{"compound": "trigonal Au3Ag7Al", "space_group": "P3", "system": "Ag_Au^{0}, 33-atom cell, from the pure elements", "method": "PET-OMAD-S (machine-learned potential)", "defect formation energy [eV]": 0.17}